Calculated properties

Our DFT code (LDA) run on Si(111) with mixed Cl/H/SiH3 termination (1/3 ML each) under +1% strain finished: grafting energy = -0.316 eV per site, ionisation potential = 5.07 eV, electron affinity = 4.67 eV
VASP (PBE) run on ⅔ CF3 + ⅓ As on Ge(111) finished: grafting energy = 0.479 eV per site